First-principles data

Q: What does r2SCAN+rVV10 give for KAm₂Br₆ in P3̄1m, no. 162?
A: The formation energy is -1.98 eV per atom.

Task: estimate the r²SCAN result for Ca₂Au₃In in Imm2, no. 44.
Answer: states at the Fermi level per eV per atom of its element (Ca 3d) 0.43, states at the Fermi level per eV per atom of its element (Au 5d) 0.073, states at the Fermi level per eV per atom of its element (In 5s) 0.071 and states at the Fermi level per eV per atom of its element (In 5p) 0.90

Task: estimate the r²SCAN result for Pb₂Eu₂O₇ in Fd3̄m, no. 227.
Answer: electron density of states mass 3.4 m_e, effective density of conduction states at 300 K 1.5e+20 per cm³, distance to the next conduction band of its spin 0.07 eV, distance to the conduction bottom of the other spin 1.00 eV, hole mass 10 m_e and hole density of states mass 9.4 m_e

Q: What does r²SCAN give for CaNi₂Si₂ in P4/nmm, no. 129?
A: The volume is 14.9 Å³ per atom.

Task: estimate the r²SCAN result for Mg₂(BO₃)F in R3̄c, no. 167.
Answer: nearest neighbours (B–O) 1.38 Å and nearest neighbours (Mg–F) 1.87 Å

Task: estimate the r2SCAN+rVV10 shifted to the HSE06 gap result for CsBi in P2₁/c, no. 14.
Answer: refractive index at 589 nm (at 14° from a) 2.89, refractive index at 589 nm (at 38° from c) 3.36 and refractive index at 589 nm (along b) 3.97

Task: estimate the r²SCAN result for Li₂SrZn₂Ge₂ in R3̄m, no. 166.
Answer: mean Bader charge (Li) 0.86 e, mean Bader charge (Sr) 1.40 e, mean Bader charge (Zn) -0.15 e and mean Bader charge (Ge) -1.40 e

Task: estimate the r2SCAN+rVV10 result for K₅Pa₃Te₈ in R3̄m, no. 166.
Answer: energy above hull 33 meV/atom, cohesive energy 4.04 eV/atom, density 5.31 g/cm³ and formation energy with spin-orbit coupling -1.205 eV/atom